Calculations on an O atom (bonded to 1 In, 1 Ga and 1 Zn; 3.05 Å from the defect) at an O vacancy (charge 0; the missing O was bonded to 1 In, 2 Ga and 1 Zn; nearest metals Ga at 1.5 Å, In at 1.9 Å, Zn at 2.0 Å, Ga at 2.4 Å and In at 3.2 Å) in amorphous multicomponent oxide with In, Ga and Zn cations in a mole ratio of 2:1:3 with LAK on r2SCAN geometries (remark: such values missed their lab check; a learned potential made the glass; the sign means little, as η is near 1) yield a ¹⁷O QCC (C_Q) of -4.34 MHz.

With B3LYP-D4/C-PCM with no outer waters, we obtain for the aqueous species TeO(HO2)(OH)4⁻ (octahedral, singlet, ligand bound by 1 O, protonated at O; ligand, in any protonation state: peroxide) a Te–O(ligand) distance of 2.090 Å, a d(Te–O_oxo) of 1.849 Å, a shortest Te–O(hydroxide) distance of 1.986 Å and a longest Te–O(hydroxide) bond length of 2.012 Å.

Calculations on an Al atom (bonded to 4 N at 1.89 to 1.91 Å; 3.4 Å from the defect's centre; 4.2 Å into the Al0.25Ga0.75N from the interface at the Ga face (0001) of GaN) at interstitial H (charge +1; 5.4 Å into the Al0.25Ga0.75N from the interface at the Ga face (0001) of GaN) in a stack of coherently strained Al0.25Ga0.75N on GaN(0001) with HSE06 (remark: one small model of the interface; the alloy is an ordered stand-in) yield a ground-state Al partial charge from intrinsic atomic orbitals of 1.09 e.

Calculations on the reaction GaCl(g) → GaCl* (adsorption of a growth species) on otherwise bare Si(001)-2×1 surface with a full top layer of Ge atoms (2.36 nm² surface cell) with HSE06-D3(BJ)//r2SCAN+rVV10 (remark: not checked against measurements) yield an Ead (< 0 for a bound adsorbate) of -1.47 eV.

Calculations on O2 adsorbed on OH/H2O-terminated GaN(0001), 3 OH and 1 H2O per 4 top Ga atoms (molecular adsorption, coverage 0.95 nm⁻²) with ωB97M-V//r2SCAN+rVV10 (remark: not checked against measurements; the slab has an unscreened polarization field; the surface is metastable, as it has a lower form) yield an E_slab+ads − E_slab − E_ads,free of -0.11 eV.

Calculations on polar orthorhombic (Pca21) Hf0.5Zr0.5O2 with Dy on 18.8% of the cation sites and compensating vacancies on 4.69% of the O sites (stress-free, one quasi-random Hf13Zr13Dy6O61 cell, single domain, axis 1 the long one and 3 along the polarization as counted from fluorite) with r2SCAN+rVV10 (remark: not checked against measurements; the polar phase is strongly distorted; a more distorted form of the stress-free polar phase is lower; uncertain, as one strain is very soft) yield a 31 component of the piezoelectric strain tensor d of 4.6 pm/V, a 32 component of the piezoelectric strain tensor d of -2.1 pm/V, a 15 component of the piezoelectric strain tensor d of 3.5 pm/V and a 24 component of the piezoelectric strain tensor d of 10.5 pm/V.

Calculations on Cu(111) with adsorbed CF3C(O)2CHC(O)CF(O)O with rev-vdW-DF2 yield a sum of net atomic Bader charges over the adsorbate of -2.80 e, a ΔΦ (after minus before adsorption) at one adsorbate per 1.41 nm² of 0.99 eV and an upper end of the adsorbate's harmonic vibrational spectrum of 3060 cm-1.

Calculations on a surface Ni atom (bonded to 4 Si, and to Cl of the adsorbate; 0.1 Å above the adsorbate-free surface's top heavy atom; one of 2 alike) beside intact adsorbed MoCl5 on clean NiSi(010) slab (Miller indices referred to the Pnma cell with b shortest) (coverage 0.89 × 10¹⁴ cm⁻²) with r2SCAN on r2SCAN+rVV10 geometries (remark: the thin slab distorts; the surface is metastable, as it has a lower form; partly dissociated, with a bond stretched by over 18%; at best metastable, as a reacted form is lower) yield an atoms-in-molecules (AIM) charge on Ni in the ground state of -0.32 e, a Bader charge of Ni with the core hole (hole charge included) of 0.04 e and an initial-state Ni 2p3/2 CLS range over like atoms (max − min) of 0.08 eV.

With ωB97X-D3(BJ), we obtain for gaseous SnCl4(OH2)⁻ (doublet, in loosely held pieces, anion of: aquatetrachlorotin) a zero-point vibrational energy of 0.758 eV, a lowest harmonic frequency of 15 cm-1 and a largest harmonic wavenumber of 3856 cm-1.

With PBE0-D3(BJ) on r2SCAN+rVV10 geometries, we obtain for the reaction B-N + H2 → B-H + H-N of one molecule with one B-N bond in amorphous SiBCN with 8 at.% H (Si28B24N54C8H10 model) (at one 1.44 Å bond picked for a low product, with the attacked B bonded to 2 N and 1 C, and the leaving N to 1 H and 2 B at angles of 104° and 114° to the bond) (remark: not checked against measurements; the glass is a bond-switching model; this glass's gap and easiest reactions may be those of defects) an energy of the pre-reaction complex relative to the gas-phase molecule and the bare glass of 0.00 eV.

With RPBE-D3//r2SCAN+rVV10, we obtain for atomic Cl adsorbed on graphite(0001) (coverage of 0.77 × 10¹⁴ cm⁻²) (remark: not checked against measurements) an E_slab+ads − E_slab − E_ads,free of -0.96 eV and a binding energy relative to ½ Cl2 (negative = more stable than ½ Cl2) of 0.33 eV.

Calculations on a free-standing (011) film of 8 cation layers cut from polar orthorhombic (Pca21) ZrO2 (polar axis c, with 1 × (O²⁻ added on the positive face and O²⁻ taken off on the negative face) per 38 Å² cell) with HSE06 on r2SCAN+rVV10 geometries (remark: not checked against measurements; includes the effect of the field from its faces' net charge; it may have no barrier to the lower form; only metastable) yield a slab energy in excess of the bulk crystal divided by the total area of both surfaces of 1.611 J/m2 and an E_rel (reference: bulk monoclinic P21/c) of 538.1 meV per cation.

With LC-ωPBE-D3(BJ)/SMD//B3LYP-D4 with no outer waters, we obtain for the aqueous conversion of [Cu(C5H8NO2)(H2O)] (distorted T-shaped, singlet, ligand bound by 1 amine N and 1 carboxyl O) to [Cu(C5H8NO2)(H2O)3] (seesaw, singlet, ligand bound by 1 amine N) (balanced by liquid water; ligand, in any protonation state: L-prolinate) (remark: not checked against measurements) a ΔG° at 25 °C of 37.1 kJ mol⁻¹.

With scalar-relativistic LDA, we obtain for an isolated system of one neutral iron atom and one neutral germanium atom (lowest state found, referenced to the free atoms) (remark: not checked against measurements) a potential energy of interaction with the atoms 0.25 Å apart of 8723.1 eV, a potential energy of interaction with the atoms 0.3 Å apart of 5670.9 eV, a potential energy of interaction with the atoms 0.35 Å apart of 3896.8 eV, a potential energy of interaction with the atoms 0.4 Å apart of 2633.4 eV, a potential energy of interaction with the atoms 0.45 Å apart of 1815.2 eV and a potential energy of interaction with the atoms 0.5 Å apart of 1289.0 eV.

Calculations on Al-substituted InGaZnO4 (R3m, 11.1% of the Zn sublattice, 1.4×10²¹ cm⁻³) (layered Ga/Zn ordering, periodically repeated neutral impurities, r2SCAN lattice of the pure host crystal, spin-orbit coupling not included) with HSE06 on r2SCAN geometries (remark: this method missed its lab check) yield a Fermi level position with respect to the valence band edge (EF − Ev) of 4.301 eV, an optical band gap widening of 1.318 eV, an optical effective mass of electrons m*_opt of 0.446 m_e and an unscreened free-carrier plasma energy of 2.05 eV.

With ωB97M-V/C-PCM//B3LYP-D4, we obtain for the rupture of the Si–N bond of SiF3-NHSiH3 (a model cluster for silicon nitride) by a water molecule with the aid of ethane-1,2-diamine in aqueous solution (3 added explicit waters, c(etchant) = 1 mol/L, associative path instead of the lowest path located) (remark: this method missed its lab check; rough, as a constrained structure stands in for a saddle; ωB97M-V's Si-N barriers are far below those from measured etch rates) a Gibbs energy of activation at 25 °C taken as the largest increase from the reactants or any preceding minimum of 63.1 kJ mol⁻¹.

With r2SCAN, we obtain for an interstitial O2 molecule in a-GaZnO with Ga:Zn = 1:5 (void-adjacent site, q = 0 geometry: triplet O2, no metal bond on one O, d(O–Zn) = 2.38 Å for the other, EF = E_CBM, referenced to gas-phase O2) (remark: a learned potential made the glass; not checked against measurements, and a related check on crystals missed; without dispersion; one site in one model; includes a lasting rearrangement of the glass) an E_form, charge state -2 of -1.23 eV.

Calculations on a Mg–H defect pair (Mg_{Si}–H_{i}) in 4H-carborundum [P6_3mc] (4H polytype, charge 0, spin 1/2, on the quasi-cubic site of Si, about C1 symmetry, nucleus: Si with 4 C at 1.86 to 1.91 Å, 1.87 Å from the atom with the most spin) with DD-PBE0 on HSE06 geometries yield a net spin within the atom's Voronoi cell of 0.005 electrons.

Calculations on an isolated pair of neutral Ar and Zr atoms (lowest electronic state found, spin-unrestricted) with scalar-relativistic ωB97M-V (remark: unlike r2SCAN's) yield an excess of α over β electrons at an interatomic distance of 2.4 Å of 2, an excess of α over β electrons at an interatomic distance of 2.6 Å of 2, an excess of α over β electrons at an interatomic distance of 2.8 Å of 2 and an excess of α over β electrons at an interatomic distance of 3 Å of 2.

With r2SCAN with HSE06 band edges, we obtain for a vanadium substitutional on Si in α-trisilicon tetranitride (substitutional on Wyckoff letter c (multiplicity 6), nitrogen coordination number 4, mean neighbour distance 1.74 Å) (remark: the carriers may be the host's own; a charge may not be stable; this method missed its lab check) a lower limit of the stable charge states of -2 e.

Calculations on Co(0001) with adsorbed CH3C(NH)NH2 with RPBE//rev-vdW-DF2 (remark: the same calculation in rev-vdW-DF2 missed its lab check) yield a chemisorption or physisorption energy (negative if bound) of -0.16 eV and a formation energy taking CH4(g), NH3(g) and H2(g) as reference states of 3.03 eV.

With rev-vdW-DF2 with spin-orbit coupling, we obtain for a 5-layer stack of BN in Ab Ca Ac Ca Ac stacking (stacking written from the bottom layer up, anion sites capitalized) (remark: not checked against measurements) an energy of the conduction band bottom at M with the top-side vacuum level set to zero of -1.799 eV, a share of the CBM partial charge density in layer 1 from the bottom of 6 %, a share of the CBM partial charge density in layer 2 from the bottom of 21 %, a share of the CBM partial charge density in layer 3 from the bottom of 37 %, a share of the CBM partial charge density in layer 4 from the bottom of 28 % and a share of the CBM partial charge density in layer 5 from the bottom of 7 %.

With LAK on r2SCAN geometries, we obtain for an In atom (bonded to 4 O; 3.06 Å from the defect) at an O vacancy (charge 0; the missing O was bonded to 3 In; nearest metals In at 1.8 Å, In at 2.3 Å, In at 2.3 Å, In at 3.1 Å and In at 3.6 Å) in amorphous In-Ga-Zn oxide (In:Ga:Zn = 10:1:1) (remark: such values missed their lab check, which had only other elements; a learned potential made the glass; it may ionize in a larger cell) an indium-115 quadrupolar coupling C_Q of 184 MHz.

With r2SCAN, we obtain for an O atom (bonded to 3 Ga; 2.88 Å from the defect) at an O vacancy holding one H (charge +1; as H on metal; the missing O was bonded to 3 Ga; nearest metals Ga at 1.7 Å, Ga at 1.9 Å, Ga at 2.1 Å, Ga at 3.3 Å and Ga at 3.4 Å) in amorphous Ga2O3 (remark: such values missed their lab check; a learned potential made the glass) a ¹⁷O QCC (C_Q) of 4.77 MHz and an EFG asymmetry parameter η of 0.14.